Computed values

At the LDA level, K in Im-3m shows a C44 of 4.08 GPa and a ν (Hill average) of 0.328. As measured, it has a C44 of 1.9 GPa (bcc, 298 K) and a Poisson's ratio of 0.35 (bcc, 298 K, annealed).
According to PET-OMAD-S (machine-learned potential), tetragonal Pd5GeP in P4/mmm, #123 has a C44 of 57.20 GPa, a ν (Hill average) of 0.361, a v_L (polycrystal) of 4.942 km s⁻¹, a shear sound speed (polycrystalline) of 2.308 km s⁻¹ and a Debye temperature from elastic wave velocities of 316.8 K.
According to GGA-PBEsol, trigonal KLiMnCl6 in P312, #149 has a C44 of 7.30 GPa, a maximum local spin moment of 2.762 Bohr magnetons, a ν (Hill average) of 0.305, a v_L (polycrystal) of 3.318 km s⁻¹, a shear sound speed (polycrystalline) of 1.758 km s⁻¹ and a Debye temperature from elastic wave velocities of 198.5 K.
At the GGA-PBEsol level, CoCuP in F-43m shows a C44 of 70.82 GPa, a ν (Hill average) of 0.354, a v_L (polycrystal) of 6.173 km s⁻¹, a shear sound speed (polycrystalline) of 2.936 km s⁻¹ and a Debye temperature from elastic wave velocities of 429.4 K.
At the MACE-MPA-0 (machine-learned potential) level, rhombohedral MgAl2SiO6 in R-3, #148 shows a C44 of 100.6 GPa, a ν (Hill average) of 0.230, a v_L (polycrystal) of 10.12 km s⁻¹, a shear sound speed (polycrystalline) of 5.993 km s⁻¹ and a Debye temperature from elastic wave velocities of 943.9 K.
According to PET-OMAD-S (machine-learned potential), tetragonal Nb8Au in I4/mmm, #139 has a C44 of 39.24 GPa, a ν (Hill average) of 0.390, a v_L (polycrystal) of 4.630 km s⁻¹, a shear sound speed (polycrystalline) of 1.966 km s⁻¹ and a Debye temperature from elastic wave velocities of 254.8 K.
At the PET-OMAD-S (machine-learned potential) level, rhombohedral Ge3Pb6C in R3m, #160 shows a C44 of 7.49 GPa, a ν (Hill average) of 0.397, a v_L (polycrystal) of 2.526 km s⁻¹, a shear sound speed (polycrystalline) of 1.042 km s⁻¹ and a Debye temperature from elastic wave velocities of 112.2 K.
According to HSE06, B2 PdCu in Pm-3m has a C44 of 97.85 GPa and a ν (Hill average) of 0.353.
At the MACE-MPA-0 (machine-learned potential) level, tetragonal W2Ir3Zn in P4/mmm, #123 shows a C44 of 165.1 GPa, a ν (Hill average) of 0.270, a v_L (polycrystal) of 5.123 km s⁻¹, a shear sound speed (polycrystalline) of 2.875 km s⁻¹ and a Debye temperature from elastic wave velocities of 388.0 K.
According to r²SCAN, hexagonal VNi7 in P-6m2, #187 has a C44 of 66.15 GPa, a ν (Hill average) of 0.336, a v_L (polycrystal) of 6.233 km s⁻¹, a shear sound speed (polycrystalline) of 3.101 km s⁻¹ and a Debye temperature from elastic wave velocities of 471.2 K.
At the PET-OMat-S (machine-learned potential) level, tetragonal CuRuTi2 in P4/mmm, #123 shows a C44 of 73.46 GPa, a ν (Hill average) of 0.305, a v_L (polycrystal) of 5.803 km s⁻¹, a shear sound speed (polycrystalline) of 3.074 km s⁻¹ and a Debye temperature from elastic wave velocities of 418.5 K.
At the PET-OMat-S (machine-learned potential) level, tetragonal NbVAu8Ag2 in P4/mmm, #123 shows a C44 of 36.58 GPa, a ν (Hill average) of 0.397, a v_L (polycrystal) of 3.236 km s⁻¹, a shear sound speed (polycrystalline) of 1.339 km s⁻¹ and a Debye temperature from elastic wave velocities of 173.7 K.
At the PET-OMat-S (machine-learned potential) level, rhombohedral PdCu2Sn4 in R-3m, #166 shows a C44 of 29.17 GPa, a ν (Hill average) of 0.369, a v_L (polycrystal) of 3.697 km s⁻¹, a shear sound speed (polycrystalline) of 1.686 km s⁻¹ and a Debye temperature from elastic wave velocities of 205.0 K.
At the MACE-MPA-0 (machine-learned potential) level, tetragonal Mo2NiCo in P4/mmm, #123 (on the lattice of Mo2RhCo) shows a C44 of 103.0 GPa and a ν (Hill average) of 0.299.
At the PET-OMat-S (machine-learned potential) level, tetragonal Ag3SiTe4 in I-42m, #121 shows a C44 of 13.84 GPa, a ν (Hill average) of 0.387, a v_L (polycrystal) of 3.102 km s⁻¹, a shear sound speed (polycrystalline) of 1.332 km s⁻¹ and a Debye temperature from elastic wave velocities of 142.4 K.
According to PET-OMat-S (machine-learned potential), hexagonal La3AuGa5 in P-62m, #189 has a C44 of 44.90 GPa, a ν (Hill average) of 0.307, a v_L (polycrystal) of 3.550 km s⁻¹, a shear sound speed (polycrystalline) of 1.874 km s⁻¹ and a Debye temperature from elastic wave velocities of 217.6 K.